DFT results

## iron interstitial embedded in the layer of an unsupported 2H-WS2 monolayer
rev-vdW-DF2 results
remark: the same atoms are lower as another defect; not checked against measurements
binding energy of the free neutral atom to the sheet (positive if bound): -0.54 eV